| Crystal | Space group | Method | Result |
|---|---|---|---|
| CsAgF₅ | P2₁ | r2SCAN meta-GGA | density 4.36 g/cm³; cohesive energy 2.81 eV/atom |
| lithium orthoniobate (Li₃NbO₄) | Cmcm | r2SCAN meta-GGA | density 3.15 g/cm³; energy above competing phases 40 meV/atom; cohesive energy 5.40 eV/atom |
| K₂La₂Ti₃O₁₀ | I4/mmm | r²SCAN+rVV10 | density 4.95 g/cm³; energy above competing phases -3 meV/atom; cohesive energy 6.53 eV/atom |
| HfGa | Cmcm | r2SCAN meta-GGA | density 11.16 g/cm³; cohesive energy 5.20 eV/atom; states at Fermi level 0.45 per eV per atom |